Simulation summary

Calculations on TiF4 adsorbed on hydroxylated m-ZrO2(-111), 4.5 bridging OH nm⁻² (0.75 intact molecules per nm²) with HSE06-D3//r2SCAN+rVV10 (remark: not checked against measurements; a bond of the surface opens) yield an adsorption energy (negative if bound) of -3.23 eV.
Calculations on AlI3 adsorbed on α-cristobalite SiO2(101) with 4.9 single silanols per nm² (coverage 0.61 per nm², intact) with ωB97M-V//r2SCAN+rVV10 (remark: the same calculation in r2SCAN+rVV10 missed its lab check; counts from the monomer, though the vapour can be largely dimers) yield an adsorption energy (negative if bound) of -1.73 eV.
With r2SCAN+rVV10, we obtain for BCl3 adsorption on GaN(0001) covered by NH2 on 0.75 and NH3 on 0.25 of the top Ga atoms (0.95 intact molecules per nm²) (remark: not checked against measurements; the slab has an unscreened polarization field) an adsorption energy (negative if bound) of -0.99 eV.
Calculations on N2O on pristine cubic (bixbyite) In2O3(111) (0.56 intact molecules per nm²) with r2SCAN+rVV10 yield an adsorption energy (negative if bound) of -0.48 eV.
Calculations on RuO4 on Ru(0001) with 5.9 preadsorbed O atoms per nm² (supercell area of 1.02 nm²) with r2SCAN+rVV10//rev-vdW-DF2 (remark: the same calculation in rev-vdW-DF2 missed its lab check on clean surfaces; a bond is so stretched that an adsorbate may be little more than its pieces; an adsorbed state may be short-lived; a ligand has nearly left the adsorbed molecule) yield an adsorption energy (negative if bound) of -4.14 eV.
With RPBE-D3//r2SCAN+rVV10, we obtain for SiH3(NMe2) adsorbed on β-Si3N4(0001) with 6.0 OH and 6.0 NH per nm² (0.67 intact molecules per nm²) (remark: not checked against measurements; the surface is metastable, as it has a lower form) an adsorption energy (negative if bound) of -0.65 eV.
Calculations on MoF5 on Mo(110) with 10.7 preadsorbed H atoms per nm² (supercell area of 1.12 nm²) with optB88-vdW//rev-vdW-DF2 (remark: the same calculation in rev-vdW-DF2 missed its lab check on clean surfaces; an adsorbed state may be short-lived) yield an adsorption energy (negative if bound) of -3.23 eV.
With HSE06-D3//r2SCAN+rVV10, we obtain for HCl on am-HfO2 with a surface OH concentration of 6.7×10¹⁴ cm⁻² (0.84 intact molecules per nm²) (remark: not checked against measurements; one small patch, and a learned potential made the glass; at best metastable, as a reacted form is lower in r2SCAN+rVV10) an adsorption energy (negative if bound) of -0.59 eV.